DFT results

## ThSi [Fm$\bar{3}$m]
r2SCAN meta-GGA results
net magnetization: 0.00 μB/atom

## SnGeS3 [Ima2]
r2SCAN+rVV10 results
net magnetization: 0.00 μB/atom

## GeBrF$_{7}$ [Amm2]
r2SCAN+rVV10 results
net magnetization: 0.00 μB/atom

## MgCd$_{2}$TeO$_{6}$ [R3]
HSE06 hybrid DFT results
net magnetization: 0.00 μB/atom

## RbIrPbH6 [R3m]
r2SCAN meta-GGA results
net magnetization: 0.00 μB/atom

## Li$_{2}$LaSbS$_{4}$ [C2]
r2SCAN meta-GGA results
net magnetization: 0.00 μB/atom

## CsGeBr2Cl [Cmcm]
r2SCAN+rVV10 results
net magnetization: 0.00 μB/atom

## Sr$_{2}$ZnTeO$_{6}$ [C2/m]
r2SCAN meta-GGA results
net magnetization: 0.00 μB/atom

## RhIn$_{2}$ [Fm$\bar{3}$m]
DFT (PBE) results
net magnetization: 0.00 μB/atom

## LiTiPtIn [F$\bar{4}$3m]
r2SCAN meta-GGA results
net magnetization: 0.00 μB/atom

## LiCN$_{2}$H [R3]
r2SCAN meta-GGA results
net magnetization: 0.00 μB/atom

## Ti3Mo3Ge2 [R32]
r2SCAN+rVV10 results
net magnetization: 0.12 μB/atom